Computed values

InGa$_{7}$Te$_{3}$Se$_{5}$ [P3m1, No. 156], Cd at the Ga position (CdGa) (site 3 of 7), 1 in every 21 substituted by SG4 (remark: doubtful: it includes the strain energy of another functional's geometry) → substitution energy 1.04 eV
sphalerite ZnTe, P at the Zn position (PZn), 1 in every 16 substituted by SevenNet-l3i5 (machine-learned potential) (remark: doubtful: the cell's symmetry or starting geometry may have kept it from a lower structure) → substitution energy 1.81 eV
Sr$_{2}$AuBi, (110) surface slab, ≈8 Å thick, Bi → Sb substitution at the outermost Bi sites by HSE06 → electron affinity 2.88 eV
Mo2CrMn3 [R-3m], W substituting for Mo, 1 in 8 by r2SCAN (remark: doubtful: the cells may be in different spin or electronic states, so their differences needn't come from the stated change) → substitution energy -2.31 eV
LaZrSbO$_{6}$ [P312, No. 149], N at the O position (NO), dopant: N, 16.7% by TASK → net spin moment of the cell 0.999 μB, largest spin moment on one atom 0.642 μB
Nb$_{3}$WRh$_{4}$Ni$_{8}$ [I4/mmm, No. 139] by r2SCAN → energy of formation -0.27 eV per atom
Ta$_{2}$V$_{3}$Rh [P6$_{3}$/mmc, No. 194], Hf at the Ta position ($\mathrm{Hf_{Ta}}$), 1 in every 12 substituted by LDA (remark: doubtful: it includes the strain energy of another functional's geometry) → substitution energy -0.19 eV
enargite-type Cu$_{3}$PS$_{4}$, I at the S position (IS) (site 2 of 3), dopant: I, 6.25% by HSE12 → computed widest gap near the Fermi level 1.157 eV, computed gap between filled and empty levels 1.157 eV, net spin moment of the cell 1 μB, largest spin moment on one atom 0.233 μB
P$_{8}$Se$_{11}$S [P1, No. 1] by HSE06+D3 → density 3.625 g/cm³, mean distance to the nearest neighbour 2.246 Å, lattice constant a 4.561 Å, lattice constant b 10.26 Å, lattice constant c 11.24 Å, mean distance from S to its 2 nearest neighbours 2.114 Å
ZrIn$_{6}$ [Fm$\bar{3}$m, No. 225], neutral He interstitial ($\mathrm{He_{i}}$), 28 atoms per supercell by r2SCAN → largest shift of a host atom 0.026 Å
PtPdSi$_{2}$ [Pmc2$_{1}$, No. 26] by PET-MAD-S 1.6 (machine-learned potential) → lowest optical phonon at the zone centre (negative if imaginary) 46.11 cm⁻¹
Zr3TaTe8 [R-3m] by rVV10 (remark: without LO-TO splitting) → top optical phonon 205 cm⁻¹